{"formula": "gas-phase ligand-exchange reaction ReCl5 + SiH2Cl2 → ReHCl4 + SiHCl3", "xc": "transition-state theory with Eckart tunneling on r2SCAN-D4//ωB97X-D3(BJ)", "remark": "not checked against measurements; strong spin-orbit coupling is left out", "log10 of the rate constant in cm³ molecule⁻¹ s⁻¹ (100 °C, high-pressure limit)": -23.0, "log10 of the rate constant in cm³ molecule⁻¹ s⁻¹ (200 °C, high-pressure limit)": -21.3, "log10 of the rate constant in cm³ molecule⁻¹ s⁻¹ (300 °C, high-pressure limit)": -20.2, "log10 of the rate constant in cm³ molecule⁻¹ s⁻¹ (400 °C, high-pressure limit)": -19.4}
{"formula": "gas-phase abstraction Rh(EtCp)(cod) + H → Rh(cyclo[C(CH2CH2)CHCHCHCH])(cod) + H2", "case": "cod: 1,5-cyclooctadiene", "xc": "transition-state theory with Eckart tunneling on r2SCAN-D4//ωB97X-D3(BJ)", "remark": "not checked against measurements", "log10 of the rate constant in cm³ molecule⁻¹ s⁻¹ (100 °C, high-pressure limit)": -12.1, "log10 of the rate constant in cm³ molecule⁻¹ s⁻¹ (200 °C, high-pressure limit)": -11.8, "log10 of the rate constant in cm³ molecule⁻¹ s⁻¹ (300 °C, high-pressure limit)": -11.6, "log10 of the rate constant in cm³ molecule⁻¹ s⁻¹ (400 °C, high-pressure limit)": -11.5}
{"formula": "abstraction reaction Zn(CH3)2 + Cl → Zn(CH2)(CH3) + HCl in the gas phase", "xc": "transition-state theory with Eckart tunneling on ωB97M-V//ωB97X-D3(BJ)", "remark": "overstated, as the saddle lies below the reactants; the pair may be trapped as a complex", "log10 of the rate constant in cm³ molecule⁻¹ s⁻¹ (100 °C, high-pressure limit)": -9.4, "log10 of the rate constant in cm³ molecule⁻¹ s⁻¹ (200 °C, high-pressure limit)": -9.5, "log10 of the rate constant in cm³ molecule⁻¹ s⁻¹ (300 °C, high-pressure limit)": -9.6, "log10 of the rate constant in cm³ molecule⁻¹ s⁻¹ (400 °C, high-pressure limit)": -9.7}
{"formula": "the gas-phase oxidative addition Ir(acac)(cod) + SiH2Cl2 → IrH(SiHCl2)(acac)(cod)", "case": "acac: acetylacetonate, cod: 1,5-cyclooctadiene", "xc": "transition-state theory with Eckart tunneling on r2SCAN-D4//ωB97X-D3(BJ)", "remark": "the same calculation in ωB97M-V missed its lab check on rates; overstated, as the saddle lies below the reactants; may be far slower at low pressure", "log10 of the rate constant in cm³ molecule⁻¹ s⁻¹ (100 °C, high-pressure limit)": -16.3, "log10 of the rate constant in cm³ molecule⁻¹ s⁻¹ (200 °C, high-pressure limit)": -16.2, "log10 of the rate constant in cm³ molecule⁻¹ s⁻¹ (300 °C, high-pressure limit)": -16.1, "log10 of the rate constant in cm³ molecule⁻¹ s⁻¹ (400 °C, high-pressure limit)": -16.1}
{"formula": "NbF5 + CH3SH → Nb(CH3S)F4 + HF (gas-phase protonolysis)", "xc": "transition-state theory with Eckart tunneling on PW6B95-D3(BJ)//ωB97X-D3(BJ)", "remark": "the same calculation in ωB97M-V missed its lab check on rates", "log10 of the rate constant in cm³ molecule⁻¹ s⁻¹ (100 °C, high-pressure limit)": -19.3, "log10 of the rate constant in cm³ molecule⁻¹ s⁻¹ (200 °C, high-pressure limit)": -18.2, "log10 of the rate constant in cm³ molecule⁻¹ s⁻¹ (300 °C, high-pressure limit)": -17.4, "log10 of the rate constant in cm³ molecule⁻¹ s⁻¹ (400 °C, high-pressure limit)": -16.8}
{"formula": "gas-phase abstraction Rh(acac)(cod) + CH3 → Rh(CH3C(O)CHC(CH2)O)(cod) + CH4", "case": "acac: acetylacetonate, cod: 1,5-cyclooctadiene", "xc": "transition-state theory with Eckart tunneling on PBE0-D3(BJ)//ωB97X-D3(BJ)", "remark": "not checked against measurements", "log10 of the rate constant in cm³ molecule⁻¹ s⁻¹ (100 °C, high-pressure limit)": -16.0, "log10 of the rate constant in cm³ molecule⁻¹ s⁻¹ (200 °C, high-pressure limit)": -15.4, "log10 of the rate constant in cm³ molecule⁻¹ s⁻¹ (300 °C, high-pressure limit)": -15.0, "log10 of the rate constant in cm³ molecule⁻¹ s⁻¹ (400 °C, high-pressure limit)": -14.7}
{"formula": "gas-phase protolysis Ti(N(CH3)2)3Cp + HI → Ti(N(CH3)2)2CpI + HN(CH3)2", "xc": "transition-state theory with Eckart tunneling on PW6B95-D3(BJ)//ωB97X-D3(BJ)", "remark": "the same calculation in ωB97M-V missed its lab check on rates; in ωB97M-V at 300 °C it's limited by collisions, so only an upper bound; overstated, as the saddle lies below the reactants", "log10 of the rate constant in cm³ molecule⁻¹ s⁻¹ (100 °C, high-pressure limit)": -9.6, "log10 of the rate constant in cm³ molecule⁻¹ s⁻¹ (200 °C, high-pressure limit)": -9.6, "log10 of the rate constant in cm³ molecule⁻¹ s⁻¹ (300 °C, high-pressure limit)": -9.5, "log10 of the rate constant in cm³ molecule⁻¹ s⁻¹ (400 °C, high-pressure limit)": -9.5}
{"formula": "homogeneous gas-phase step Cu(Me-amd) + H ⟶ Cu(CH3NC(CH3)NCH2) + H2, with Me-amd = N,N'-dimethylacetamidinate", "case": "Me-amd: N,N'-dimethylacetamidinate", "xc": "transition-state theory with Eckart tunneling on CCSD(T)//ωB97X-D3(BJ)", "remark": "not checked against measurements; in ωB97M-V at 300 °C it's limited by collisions, so only an upper bound; overstated, as the saddle lies below the reactants; its basis overbinds saddles with such heavy atoms, so the barrier is probably too low", "log10 of the rate constant in cm³ molecule⁻¹ s⁻¹ (100 °C, high-pressure limit)": -8.7, "log10 of the rate constant in cm³ molecule⁻¹ s⁻¹ (200 °C, high-pressure limit)": -8.6, "log10 of the rate constant in cm³ molecule⁻¹ s⁻¹ (300 °C, high-pressure limit)": -8.6, "log10 of the rate constant in cm³ molecule⁻¹ s⁻¹ (400 °C, high-pressure limit)": -8.5}
{"formula": "gas-phase protolysis TaH3Cp2 + CH3C(O)OH → TaH3(CH3C(O)O)Cp + CpH", "xc": "transition-state theory with Eckart tunneling on r2SCAN-D4//ωB97X-D3(BJ)", "remark": "the same calculation in ωB97M-V missed its lab check on rates; part of the path wasn't followed, so the barrier may be higher", "log10 of the rate constant in cm³ molecule⁻¹ s⁻¹ (100 °C, high-pressure limit)": -30.7, "log10 of the rate constant in cm³ molecule⁻¹ s⁻¹ (200 °C, high-pressure limit)": -27.3, "log10 of the rate constant in cm³ molecule⁻¹ s⁻¹ (300 °C, high-pressure limit)": -25.1, "log10 of the rate constant in cm³ molecule⁻¹ s⁻¹ (400 °C, high-pressure limit)": -23.4}
{"formula": "TaI5 + CH3CH2OH → Ta(CH3CH2O)I4 + HI (gas-phase protonolysis)", "xc": "transition-state theory with Eckart tunneling on r2SCAN-D4//ωB97X-D3(BJ)", "remark": "the same calculation in ωB97M-V missed its lab check on rates", "log10 of the rate constant in cm³ molecule⁻¹ s⁻¹ (100 °C, high-pressure limit)": -12.9, "log10 of the rate constant in cm³ molecule⁻¹ s⁻¹ (200 °C, high-pressure limit)": -13.3, "log10 of the rate constant in cm³ molecule⁻¹ s⁻¹ (300 °C, high-pressure limit)": -13.5, "log10 of the rate constant in cm³ molecule⁻¹ s⁻¹ (400 °C, high-pressure limit)": -13.7}
{"formula": "Pt(CH3)2(CO)2 + HBr → PtH(CH3)2Br(CO)2 (gas phase, oxidative addition)", "xc": "transition-state theory with Eckart tunneling on PW6B95-D3(BJ)//ωB97X-D3(BJ)", "remark": "the same calculation in ωB97M-V missed its lab check on rates; may be far slower at low pressure", "log10 of the rate constant in cm³ molecule⁻¹ s⁻¹ (100 °C, high-pressure limit)": -28.4, "log10 of the rate constant in cm³ molecule⁻¹ s⁻¹ (200 °C, high-pressure limit)": -25.2, "log10 of the rate constant in cm³ molecule⁻¹ s⁻¹ (300 °C, high-pressure limit)": -23.0, "log10 of the rate constant in cm³ molecule⁻¹ s⁻¹ (400 °C, high-pressure limit)": -21.5}
{"formula": "the gas-phase protolysis BBr3 + PH3 → BBr2PH2 + HBr", "xc": "transition-state theory with Eckart tunneling on PBE0-D3(BJ)//ωB97X-D3(BJ)", "remark": "the same calculation in ωB97M-V missed its lab check on rates", "log10 of the rate constant in cm³ molecule⁻¹ s⁻¹ (100 °C, high-pressure limit)": -24.6, "log10 of the rate constant in cm³ molecule⁻¹ s⁻¹ (200 °C, high-pressure limit)": -22.2, "log10 of the rate constant in cm³ molecule⁻¹ s⁻¹ (300 °C, high-pressure limit)": -20.5, "log10 of the rate constant in cm³ molecule⁻¹ s⁻¹ (400 °C, high-pressure limit)": -19.3}
{"formula": "gas-phase ligand exchange Ti(CH3)CpCl2 + Al(CH3)3 → Ti(CH3)2CpCl + Al(CH3)2Cl", "xc": "transition-state theory with Eckart tunneling on PW6B95-D3(BJ)//ωB97X-D3(BJ)", "remark": "not checked against measurements; overstated, as the saddle lies below the reactants", "log10 of the rate constant in cm³ molecule⁻¹ s⁻¹ (100 °C, high-pressure limit)": -15.8, "log10 of the rate constant in cm³ molecule⁻¹ s⁻¹ (200 °C, high-pressure limit)": -15.7, "log10 of the rate constant in cm³ molecule⁻¹ s⁻¹ (300 °C, high-pressure limit)": -15.7, "log10 of the rate constant in cm³ molecule⁻¹ s⁻¹ (400 °C, high-pressure limit)": -15.6}
{"formula": "vapor-phase ligand-exchange reaction of Ti(N(CH3)2)4 with SiH2I2 to Ti(N(CH3)2)3I + SiH2IN(CH3)2", "xc": "transition-state theory with Eckart tunneling on r2SCAN-D4//ωB97X-D3(BJ)", "remark": "not checked against measurements; part of the path wasn't followed, so the barrier may be higher; overstated, as the saddle lies below the reactants", "log10 of the rate constant in cm³ molecule⁻¹ s⁻¹ (100 °C, high-pressure limit)": -17.4, "log10 of the rate constant in cm³ molecule⁻¹ s⁻¹ (200 °C, high-pressure limit)": -17.4, "log10 of the rate constant in cm³ molecule⁻¹ s⁻¹ (300 °C, high-pressure limit)": -17.3, "log10 of the rate constant in cm³ molecule⁻¹ s⁻¹ (400 °C, high-pressure limit)": -17.2}
{"formula": "WBr5 + N2H4 → W(NH2NH)Br4 + HBr (gas-phase protonolysis)", "xc": "transition-state theory with Eckart tunneling on PW6B95-D3(BJ)//ωB97X-D3(BJ)", "remark": "the same calculation in ωB97M-V missed its lab check on rates; overstated, as the saddle lies below the reactants; strong spin-orbit coupling is left out", "log10 of the rate constant in cm³ molecule⁻¹ s⁻¹ (100 °C, high-pressure limit)": -13.1, "log10 of the rate constant in cm³ molecule⁻¹ s⁻¹ (200 °C, high-pressure limit)": -13.5, "log10 of the rate constant in cm³ molecule⁻¹ s⁻¹ (300 °C, high-pressure limit)": -13.8, "log10 of the rate constant in cm³ molecule⁻¹ s⁻¹ (400 °C, high-pressure limit)": -13.9}
{"formula": "gas-phase silylation Hf(N(CH3)2)3Cp + SiH4 → Hf(N(CH3)2)3(SiH3) + CpH", "xc": "transition-state theory with Eckart tunneling on r2SCAN-D4//ωB97X-D3(BJ)", "remark": "not checked against measurements", "log10 of the rate constant in cm³ molecule⁻¹ s⁻¹ (100 °C, high-pressure limit)": -43.8, "log10 of the rate constant in cm³ molecule⁻¹ s⁻¹ (200 °C, high-pressure limit)": -37.4, "log10 of the rate constant in cm³ molecule⁻¹ s⁻¹ (300 °C, high-pressure limit)": -33.1, "log10 of the rate constant in cm³ molecule⁻¹ s⁻¹ (400 °C, high-pressure limit)": -30.1}